First-principles data

According to PBEsol, Pd₂BiO₄ [P1̄, triclinic] has a D(E) averaged from about 0.4 eV below to about 0.4 eV above EF of 0.238 states/eV per atom. At the r²SCAN level, Cs2CuMnI3Cl3 [Fmm2] (remark: doubtful: the cell and its end members may not have kept one structure) shows a Cs₂CuMnCl₆–Cs₂CuMnI₆ mixing energy (I4/mmm endmembers as reference) of 13.05 meV atom⁻¹.